When Sr,Nb-codoped polar orthorhombic ZrO₂ (Pca2₁) with 3.12% Sr and 6.25% Nb on the cation sites (stress-free cell, one SQS of composition Zr₂₉Nb₂SrO₆₄, uniform +P to -P reversal, polar ↔ spacer layers) is calculated with DFT (r2SCAN) (remark: not checked against measurements), the switching barrier is 31.4 meV per formula unit, the energy of the reversed state relative to the start, with the dopants left in place is -1.0 meV per formula unit and the spontaneous polarization (half the charge switched along c) is 51.2 μC/cm².
When the transition state of the gas-phase protolysis Ti(N(CH3)2)3Cp + N2H4 → Ti(N(CH3)2)3(NH2NH) + CpH (singlet path) is calculated with ωB97X-D3(BJ), the Ti-C distance (breaking bond) is 3.70 Å, the Ti-C Mayer bond order (breaking bond) is 0.10, the H-N distance (breaking bond) is 1.31 Å, the H-N Mayer bond order (breaking bond) is 0.36, the Ti-N distance (forming bond) is 2.06 Å and the Ti-N Mayer bond order (forming bond) is 1.05.
We ran DFT (PBEsol) on the band of the bend of OH bonded to Hf and Si (one mode per cell) at the reacting site before the step O-Hf(NEtMe)(OH)2* + H2O → O-Hf(OH)3* + HNEtMe (earlier: Hf(NEtMe)4 binds at O-H and loses NEtMe as HNEtMe, then H2O replaces the grafted group's NEtMe with OH, releasing HNEtMe (twice)) on α-cristobalite SiO₂(101) surface with 4.9 single silanol groups per nm² (cell area 1.6 nm²) (remark: not checked against measurements) and found that its infrared intensity (per cell, field normal to the surface) is 40 km/mol.
When an O atom (bonded to 2 In and 1 Ga at 1.83 to 2.16 Å) in a-In–Ga–Zn–O with cation ratio In:Ga:Zn = 1:2:1 (quenched structure 7, no defects) is calculated with DFT (r2SCAN) (remark: such values missed their lab check; a learned potential made the glass), the quadrupole coupling C_Q of ¹⁷O is 5.54 MHz and the field-gradient asymmetry η is 0.21.
When interstitial O hopping along the (011) twin boundary in C54-type TiSi₂ (taking a as the shortest and c as the longest cell axis) is calculated with RPBE (remark: not checked against measurements), the segregation energy from the same defect in bulk TiSi2 (negative if bound) is -0.72 eV.
We ran hybrid DFT (HSE06) on a Mo-for-Ga substitution in beta-gallium oxide in C2/m (charge 0, spin 3/2, on the Ga site with 6 O at a mean 2.00 Å, about Cs symmetry, nucleus: Ga with 4 O at 1.83 to 1.87 Å, 3.43 Å from the atom with the most spin, mean of 2 alike) (remark: the isotropic part lacks core polarization) and found that its principal ⁶⁹Ga hyperfine value (smallest in size) is 12.6 MHz, its principal ⁶⁹Ga hyperfine value (middle in size) is 12.8 MHz and its principal ⁶⁹Ga hyperfine value (largest in size) is 14.8 MHz.
When CO on S's site in free-standing monolayer 1T-SnS2 is calculated with hybrid DFT (HSE06) (remark: a charge is only barely stable), the highest stable charge is 2 e and the lowest stable charge is 0.00 e.
When an O vacancy with added S near the interface of amorphous SiO2 on amorphous InGaZnO4 (6.4 Å into the amorphous InGaZnO4 from interface 1) is calculated with DFT (r2SCAN) (remark: one site in one model; the glass itself may hold the carrier; the passivant doesn't stay bonded at the defect; includes a wider rearrangement of the stack; an unsure charge correction; the same calculation in HSE06 missed its lab check), the transition level above valence band of amorphous InGaZnO4 (+6/+4) is 0.88 eV.
When Pd on Hf's site in HfZrO4 in P21 (an ordered alloy) is calculated with hybrid DFT (HSE06), the zero phonon line (electron capture at charge -1) is 2.99 eV, the relaxation energy (electron capture at charge -1) is 1.18 eV, the mean phonon energy (electron capture at charge -1) is 60 meV, the lower bound on the Huang Rhys factor (electron capture at charge -1) is 19.7, the classical barrier to nonradiative capture (electron capture at charge -1) is 0.69 eV and the emission peak if radiative (electron capture at charge -1) is 1.81 eV.
When gaseous AlMe3(py) (name: trimethyl(pyridine)aluminium) is calculated with binary-encounter-Bethe (BEB) theory on G0W0 levels//ωB97X-D3(BJ) (remark: not checked against measurements), the electron energy at the peak of the ionization cross section is 70 eV.
When monoclinic (P21/c) Hf0.75Zr0.25O2 with Si on 3.12% of the cation sites (stress-free, one quasi-random Hf23Zr8SiO64 cell) is calculated with r2SCAN+rVV10 (remark: not checked against measurements), the Hill bulk modulus is 195 GPa and the Hill shear modulus is 92 GPa.
When an O atom (bonded to 2 In and 2 Ga; 2.98 Å from the defect) at an O vacancy holding two H (charge +2; as one H on metal and a hydroxyl; the missing O was bonded to 1 In and 2 Ga; nearest metals Ga at 1.8 Å, Ga at 1.9 Å, In at 2.3 Å, Ga at 3.1 Å and Ga at 3.3 Å) in In-Ga-O in the amorphous phase (In:Ga at. ratio 1:5) is calculated with DFT (r2SCAN) (remark: such values missed their lab check; a learned potential made the glass; the sign means little, as η is near 1), the quadrupole coupling C_Q of ¹⁷O is 1.81 MHz and the field-gradient asymmetry η is 0.98.
We ran r2SCAN on HSE06 geometries on a complex of a Mg-for-Al substitution and a N-for-O substitution in α-alumina in R-3c (charge +3, spin 1/2, about C1 symmetry, nucleus: O with 3 Al at 1.83 to 1.90 Å and 1 Mg at 1.89 Å, 2.68 Å from the atom with the most spin) (remark: in a test radical the isotropic part was over 25% off the all-electron value) and found that its isotropic ¹⁷O hyperfine coupling a is -2.99 MHz and its axial ¹⁷O hyperfine coupling b (A∥ = a + 2b) is -2.42 MHz.
We ran hybrid DFT (HSE06) on a Pt-for-Zr substitution in monoclinic zirconia (charge +2, spin 1, about C1 symmetry, nucleus: O with 1 Pt at 1.98 Å and 3 Zr at 2.24 to 2.45 Å, 2.94 Å from the atom with the most spin) (remark: a lower, rearranged state exists) and found that its principal ¹⁷O hyperfine value (smallest in size) is 5.42 MHz, its principal ¹⁷O hyperfine value (middle in size) is 6.98 MHz, its principal ¹⁷O hyperfine value (largest in size) is -27.5 MHz and its core-polarization part of the isotropic ¹⁷O hyperfine coupling is 9.16 MHz.
When the F–vacancy complex in Hf (hafnium) in P6₃/mmc is calculated with PBEsol on rescaled r2SCAN geometries (remark: not checked against measurements), the log10 of the vacancies per host atom needed to trap half of the F (100 °C) is -10.2, the log10 of the vacancies per host atom needed to trap half of the F (400 °C) is -6.0 and the log10 of the vacancies per host atom needed to trap half of the F (800 °C) is -4.1.
We ran PW6B95-D3(BJ)//ωB97X-D3(BJ) on the gas-phase reaction Sn(OH)₂Cl₂ + H₂O → Sn(OH)₃Cl + HCl and found that its reaction enthalpy at 298 K is 58.5 kJ/mol.
When (001) cleavage of FePd (iron palladium) in P4/mmm (CuAu-type (L1_0), complementary Fe and Pd terminations, layers 1.86 Å apart before cleavage) is calculated with DFT (PBEsol), the rigid separation energy (at a rigid opening of 0.15 Å) is 0.130 J/m², the rigid separation energy (at a rigid opening of 0.3 Å) is 0.438 J/m², the rigid separation energy (at a rigid opening of 0.45 Å) is 0.847 J/m², the rigid separation energy (at a rigid opening of 0.6 Å) is 1.300 J/m², the rigid separation energy (at a rigid opening of 0.8 Å) is 1.905 J/m² and the rigid separation energy (at a rigid opening of 1.05 Å) is 2.585 J/m².
We ran r2SCAN-D4/SMD//B3LYP-D4 with 12 explicit outer waters on the complex formation step C₃H₄N₂ + [Co(C₃H₄N₂)(H₂O)₅]³⁺ ⇌ [Co(C₃H₄N₂)₂(H₂O)₄]³⁺ + H₂O in aqueous medium (ligand, in any protonation state: imidazole) (remark: the same calculation in ωB97M-V/SMD missed its lab check; the method's mean absolute error on like measurements is 2.9 log units; a species may have a lower form) and found that its log10 of the binding constant at 25 °C is 2.2.
When gaseous FeF(CO)4 (name: tetracarbonylfluoroiron) is calculated with binary-encounter-Bethe (BEB) theory on G0W0 levels//ωB97X-D3(BJ) (remark: not checked against measurements), the peak total electron-impact ionization cross section is 16.9 Å² and the electron energy at the peak of the ionization cross section is 102 eV.
When polar orthorhombic (Pca21) HfO2 with Sc on 3.12% of the cation sites and P on 3.12% of the cation sites (stress-free, one quasi-random Hf30ScPO64 cell) is calculated with DFT (LDA) (remark: not checked against measurements), the calculated band gap (counting any defect levels) is 4.11 eV.
When a complex of a Be-for-Al substitution and an Y-for-Al substitution in wurtzite aluminum nitride (lowest-energy structure taken separately for each charge) is calculated with hybrid DFT (HSE06) (remark: not checked against measurements), the lowest principal value of the elastic dipole (positive if it expands the crystal) (charge -1, Fermi level at the valence band top) is 0.4 eV, the middle principal value of the elastic dipole (positive if it expands the crystal) (charge -1, Fermi level at the valence band top) is 16.8 eV and the highest principal value of the elastic dipole (positive if it expands the crystal) (charge -1, Fermi level at the valence band top) is 18.7 eV.
When the reaction TiF2* → TiF* + F* on Al-terminated γ-TiAl(110) precovered with 17.5 Al per nm² (surface cell area 1.37 nm²) is calculated with harmonic transition-state theory on rev-vdW-DF2 (remark: this method missed its lab check on clean surfaces' barriers), the log10 of the forward rate constant in s⁻¹ (200 °C) is 7.0, the log10 of the forward rate constant in s⁻¹ (300 °C) is 8.1, the log10 of the forward rate constant in s⁻¹ (400 °C) is 8.8 and the log10 of the backward rate constant in s⁻¹ (300 °C, per site at unit coverages) is 8.7.
When the reaction OH* + phenol → OPh* + H2O (surface group's replacement) on hydroxylated (001) surface of anatase TiO₂, bearing 4.7 terminal OH groups per square nanometre (1.28 nm² surface cell) is calculated with transition-state theory on HSE06-D3(BJ)//r2SCAN+rVV10 (remark: not checked against measurements), the log10 of the rate constant of crossing the barrier in s⁻¹ (from the adsorbed state, 400 °C) is 7.2.
We ran DFT (PBEsol) on a single Mo adatom on a single pseudomorphic layer of Ru on Ta(110) (remark: the adatom is metastable, as it's lower once it enters or rearranges the surface; the clean slab's structure differs between functionals; the added element's arrangement is assumed) and found that its energy change on exchange with a surface atom is 0.032 eV.